| Compound | Symmetry | System | Theory | Remark | Result |
|---|---|---|---|---|---|
| a-In-Zn-O (cation ratio In:Zn = 1:2) | - | Zn atom (bonded to 4 O at 1.94 to 2.03 Å), quenched sample no. 6, free of defects | LAK on r2SCAN geometries | such values missed their lab check; a learned potential made the glass | ⁶⁷Zn C_Q 16.1 MHz |
| cubic diamond (C) | - | Si(i) center, neutral defect with 2 unpaired electrons | HSE06 (partly with r2SCAN force constants) + T-matrix | not checked against measurements; leaves out scattering by the defect's spin or reorientation; from a small supercell, whose images affect the defect strongly | first (lowest) phonon-scattering resonance frequency, from phase shifts, whether sharp or broad 8.2 THz |
| BiSbTe3 | P2/m | Er(Sb) center, chemically ordered alloy | DD-RSH-CAM | - | distance between Er and its nearest neighbor Te in the 0 charge state 3.08 Å; off-centre displacement of the Er atom at charge 0 0.12 Å |
| a-In-Zn-O (cation ratio In:Zn = 1:1) | - | O atom (bonded to 3 In and 1 Zn; 2.43 Å from the defect) at an O vacancy with one H 4.2 Å away (charge +1; as H on metal; the missing O was bonded to 3 In and 1 Zn; the metals nearest to the vacant site are In at 2.0 Å, In at 2.3 Å, In at 2.5 Å, Zn at 2.6 Å and Zn at 2.6 Å) | HSE06 on r2SCAN geometries | such values missed their lab check; a learned potential made the glass | ¹⁷O NMR quadrupolar coupling parameter C_Q -2.83 MHz |
| wurtzite ZnO | - | Tc-for-Zn substitution, total spin moment of 3 μB in the +2 charge state and 4 μB in the +1 charge state, with a metastable structure in the +2 charge state | DFT (r2SCAN) | - | configuration-coordinate difference ΔQ between the q = +2 and q = +1 equilibrium geometries 3.09 amu^½ Å; maximum atomic displacement between charge states +2 and +1 0.23 Å |
| Al diffusion along the coincidence interface of Cu(111) with Al-terminated α-Al2O3(0001) | - | matched at 13:4 surface cells, rotated by 13.9°, Al2O3 strained by -4.2% and -4.2% | RPBE | the same calculation in r2SCAN missed its lab check; an idealized interface; the cell's two interfaces act on each other across the thin layer | segregation energy relative to the most stable site in bulk Cu (negative = favourable) -2.03 eV |
| Na2Si2O5 glass | - | reaction Na-O + HF → Na-F + H-O of one molecule with one Na-O bond, one scissile bond of 2.55 Å picked for a low-energy TS, attacked Na centre bearing 5 O, departing O bearing 1 Si and 3 Na at 84°, 89° and 161° to the scissile bond | PBE0-D3(BJ) on r2SCAN+rVV10 geometries | a learned potential made the glass; the molecule falls apart with no barrier; the attacked bond doesn't fully break | calculated Γ–Γ gap of the periodic cell in the product configuration 6.18 eV |
| wurtzite ZnO with Na on 4.17% of the cation sites and Al on 4.17% of the cation sites | - | stress-free, one quasi-random Zn44Na2Al2O48 cell, uniform polarization reversal through the layered hexagonal structure | DFT-LDA | not checked against measurements | energy barrier for polarization reversal 107.4 meV per formula unit; energy offset of the reversed-polarization state from the starting state, without dopant migration 1.5 meV per formula unit; spontaneous polarisation along c, taken as half the switched charge 87.8 μC/cm² |
| a-Ga-Zn-O (cation ratio Ga:Zn = 2:1) | - | O atom (bonded to 2 Ga and 1 Zn at 1.83 to 2.11 Å), quenched sample no. 7, free of defects | r2SCAN with semicore states | such values missed their lab check; a learned potential made the glass | ¹⁷O NMR quadrupolar coupling parameter C_Q -5.56 MHz |
| argutite (GeO2) | - | P(O) center | DFT (r2SCAN) | - | unpaired-electron count n_unp at a net charge of +7 0.0 |
| adsorbed S on Si-terminated tetragonal WSi2(112) | - | 1.2 S atoms per nm², energetically preferred site | RPBE on rescaled rev-vdW-DF2 geometries | the same calculation in rev-vdW-DF2 missed its lab check on pure metals | reaction energy for H2S(g) → S(ads) + H2(g) (negative if exothermic) -0.92 eV |
| amorphous oxide with a metal composition of In:Ga:Zn = 2:1:2 | - | In atom (with a share of the trapped electrons; neighbours O at 2.08, 2.12 and 2.13 Å; nearest metal Ga at 2.65 Å; 2.03 Å from the defect) at an O vacancy holding one H (charge -1; as H on metal; the missing O was bonded to 1 In, 1 Ga and 1 Zn; nearest metals Ga at 1.5 Å, Zn at 1.9 Å, In at 2.0 Å, Zn at 3.4 Å and Zn at 3.7 Å) | DFT (r2SCAN) | not checked against measurements; a learned potential made the glass; it may ionize in a larger cell; metals trap two of the electrons, and in HSE06 such forms are almost never as stable as charge +1; without the cell's charged background, about 0.2 eV higher per unit of positive charge; with the core hole its sign may differ | In 1s binding energy shift without final-state effects, relative to the In average in the defect-free film -0.28 eV; In 1s binding energy shift without final-state effects, relative to the same atom in the absence of the defect -0.02 eV |
| RhSi | Pnma | Be impurity, Δμi ≤ 0 and vacancy E_f ≥ 0 as the only bounds on the rich limits, no limits from other compounds | optB86b-vdW on r2SCAN geometries | the same calculation in r2SCAN missed its lab check | equilibrium activation energy Q for diffusion via Si vacancies in the Rh-rich limit, measured from its lowest-energy site 2.21 eV; Q (V_Si mechanism, equilibrium, Si-rich, from the most stable site) 4.59 eV |
| a-Ga-Zn-O (cation ratio Ga:Zn = 5:1) | - | Ga atom (bonded to 4 O; to 5 O without the defect; 2.34 Å from the defect) at an O vacancy with one H 2.8 Å away (charge -1; as H on metal; the missing O was bonded to 3 Ga; the metals nearest to the vacant site are Ga at 1.5 Å, Ga at 1.6 Å, Ga at 2.3 Å, Ga at 2.9 Å and Ga at 3.1 Å) | LAK on r2SCAN geometries | such values missed their lab check; a learned potential made the glass; metals trap two of the electrons | C_Q(⁷¹Ga) 24.1 MHz |
| a-In-Zn-O (cation ratio In:Zn = 1:5) | - | O atom (bonded to 4 Zn; 2.07 Å from the defect) at interstitial H (charge +1; as a hydroxyl; nearest metals Zn at 2.4 Å, Zn at 2.5 Å, Zn at 2.5 Å, Zn at 2.6 Å and Zn at 2.6 Å) | LAK on r2SCAN geometries | such values missed their lab check; a learned potential made the glass; includes a lasting rearrangement of the glass | ¹⁷O NMR quadrupolar coupling parameter C_Q 2.59 MHz |
| HfSiO4 | I4_1/amd | Al(Si)-H(i), charge +1, spin 1/2, about C1 symmetry, nucleus: Hf with 8 O at 2.05 to 2.31 Å, 2.2 Å from the atom with the most spin | r2SCAN on HSE06 geometries | the isotropic part lacks core polarization | isotropic component of the ¹⁷⁷Hf hyperfine tensor -12.9 MHz; dipolar ¹⁷⁷Hf hyperfine coupling constant T (A∥ = a_iso + 2T) -0.64 MHz |
| Au | Fm-3m | free-standing (111) nanofilm (thickness 1.19 nm), thickness: 5 atomic layers, adsorbate: O (ordered, top side only), coverage: 6.8 atoms/nm² | RPBE on rescaled r2SCAN geometries | partly reconstructed from the ideal cut | density of states at the Fermi energy per conductor atom 0.368 states/(eV atom) |
| cubic SrTiO3 | Pm-3m | Nb on Sr's site | r2SCAN with HSE06 band edges | a lower state may be missing; a further charge may be stable | lowest charge state that is stable 1 e |
| decomposition of MoO2Cl2* to MoOCl2* + O* over silicon-terminated Mo3Si(110) with preadsorbed hydrogen (14.8 atoms/nm²) | - | in-plane cell area 1.35 nm² | harmonic transition-state theory on rev-vdW-DF2 | this method missed its lab check on clean surfaces' barriers; the layer rearranges into a higher form than its reference, and a lower one may exist; a lower path, on which other bonds change too, may exist; may be too fast, as any rise to the separated fragments isn't counted | log10(reaction probability per collision from the gas) at 300 °C, site blocking by the layer ignored 0.0 |
| a-In-Ga-O (cation ratio In:Ga = 1:5) | - | In atom (bonded to 6 O; 3.73 Å from the defect) at an O vacancy (charge 0; the missing O was bonded to 3 Ga; nearest metals Ga at 1.4 Å, Ga at 1.7 Å, Ga at 2.8 Å, Ga at 3.1 Å and Ga at 3.3 Å) | HSE06 on r2SCAN geometries | such values missed their lab check, which had only other elements; a learned potential made the glass; includes a lasting rearrangement of the glass | ¹¹⁵In NQCC (C_Q) 212 MHz |
| an O vacancy near the interface of SiO2 on Si0.75Ge0.25(110) strained to Si | - | 0.1 Å into the Si0.75Ge0.25 from interface 1, total charge +1, reaction: Si-H-Si → Si-Si + H on a nearby anion | DFT (r2SCAN) | one path at one site in one model; not checked against measurements | Ea (forward) 1.87 eV |
| NbB2 | P6/mmm | Ta(Nb) center | optB86b-vdW on r2SCAN geometries | not checked against measurements | dissolution energy of Ta with elemental bulk Ta and Nb as reference states 0.20 eV |
| reaction Ti(C6H6)2(g) + 1/2 Si2H6(g) → TiSi(s) + 2 C6H6(g) + 3/2 H2(g) | - | - | ωB97M(2) with measured sublimation enthalpies and rev-vdW-DF2's formation energy of the solid | the same calculation in ωB97M-V missed its lab check | reaction enthalpy ΔH at T = 298 K -1.86 eV |
| alpha-Al2O3 | - | Co(i) center, charge 0, spin 1/2, about C1 symmetry, nucleus: O with 4 Al at 1.89 to 2.00 Å and 1 Co at 2.24 Å, 2.24 Å from the atom with the most spin | hybrid DFT (HSE06) | this charge is never the stable one | isotropic part of the ¹⁷O hyperfine tensor -31.9 MHz; A_dip(¹⁷O) (A∥ = A_iso + 2A_dip) -4.39 MHz; ¹⁷O quadrupolar coupling constant CQ 2.04 MHz; EFG asymmetry parameter η 0.30; net unpaired spin inside the atomic Voronoi polyhedron 0.022 electrons; s contribution to the site's PAW-sphere spin magnetisation 0.003 electrons |
| H12Si108 model of a-Si:H with 10% H | - | reaction Si-Si + H2S → Si-SH + H-Si of one molecule with one Si-Si bond, avg. over 3 typical bond sites | rev-vdW-DF2 on r2SCAN+rVV10 geometries | barely checked against measurements; a learned potential made the glass; some cells of the glass have a lower form; probably about 0.2 eV too low, to judge by coupled cluster on molecules; many such bonds gave no path; at some sites the attacked bond doesn't fully break | TS energy (relative to the isolated molecule and bare glass) 1.79 eV |
| O vacancy with added 2 F near the interface of SiO2 on the polar faces of 4H-SiC | - | 2.6 Å into the a-SiO2 from interface 1, (0001) Si face of 4H-SiC in contact with SiO2 | hybrid DFT (HSE06) | one site in one model | spin-only total magnetic moment of the supercell, charge state 0 0.00 Bohr magnetons |
| intermediate 1 in the scission of the W-O bond of WO3 (cluster model WO2(OH)-OWO2OH) by the HF2⁻ anion in an aqueous medium | - | 6 further explicit waters, etchant at 1 mol/L, a path on which the metal first binds the new group; at this point: with the bond whole and a new group other than water on the metal | ωB97M-V/SMD//B3LYP-D4 | - | Wiberg index of the scissile W–O bond to the leaving group 0.88; IAO charge on the central W atom 2.10 e; IAO atomic charge on the departing O atom -0.81 e; bond order (Wiberg) of the new W–F linkage 0.58 |
| interstitially incorporated Rh in amorphous Al3O3N | - | net charge 0, mean of per-cell minimum-energy sites | DD-PBE0 on r2SCAN geometries | not checked against measurements; a learned potential made the glass | solution energy with a gas-phase Rh atom as reference -1.71 eV |
| amorphous HfO2 on an amorphous InGaZnO4 substrate | - | Hf atom (bonded to 5 O at 1.98 to 2.17 Å and 1 F at 2.72 Å; bonded to the added F; 0.9 Å into the amorphous HfO2 from the interface) at an O vacancy with added F (charge +1; 0.9 Å into the amorphous InGaZnO4 from the interface) in a stack | HSE06 ΔSCF | atoms' shifts narrowly missed their lab check; one small model of the interface; includes a wider rearrangement of the stack; the frozen core made Hf's shifts 21% too large in test molecules | ΔEB(Hf 4f) relative to the same atom in the defect-free system -0.31 eV |
| amorphous HfO2 on an amorphous InGaZn4O7 substrate | - | Ga atom (bonded to 6 O at 1.89 to 2.29 Å; 3.3 Å from the defect's centre; 0.2 Å into the amorphous InGaZn4O7 from the interface) at an O vacancy with added NH (charge +6; 1.6 Å into the amorphous InGaZn4O7 from the interface) in a stack | HSE06 ΔSCF | atoms' shifts narrowly missed their lab check; one small model of the interface; includes a wider rearrangement of the stack; an unsure alignment; atoms move off their sites; the passivant doesn't stay bonded at the defect | ΔEB(Ga 2p) relative to the same atom in the defect-free system 0.53 eV |
| amorphous SiO2 of ordinary density, built by bond switching | - | one HF molecule, at one cell's lowest site, centred 2.64 Å from the nearest atom of the undisturbed glass, closest contact H to O 1.75 Å | rev-vdW-DF2 on r2SCAN+rVV10 geometries | not checked against measurements; the glass is a bond-switching model | E_sol (vs. free gas, < 0 if bound) -0.43 eV |
| bare Co(0001) | - | O atom (in CH2O; bonded to C, and to 3 Co of the surface) of the adsorbed product of the step OMe* → H2C=O* + H* (earlier: OMe is adsorbed alone), coverage 1.19 per nm² | r2SCAN ΔSCF on r2SCAN+rVV10 geometries | not checked against measurements; the product may have lower forms | core-level O 1s binding-energy shift (relative to O bonded to H and C in gaseous MeOH, after adding the adsorbate-free surface's work function) -2.85 eV; initial-state part of the O 1s shift (relative to O bonded to H and C in gaseous MeOH, after adding the adsorbate-free surface's work function) 2.24 eV; final-state (screening) part of the O 1s shift (relative to O bonded to H and C in gaseous MeOH, after adding the adsorbate-free surface's work function) -5.09 eV |